Computed values

At the GLLB-SC level, orthorhombic BaCaCdAsBi [Cmc2_1, No. 36] shows a direction-averaged hole mass mh (harmonic mean) of 0.144 m0.
According to r²SCAN+D3(BJ), a 2D form of rhombohedral ZrSHCl [R3m, No. 160] (layer number N = 1) has a direction-averaged hole mass mh (harmonic mean) of 0.611 m0.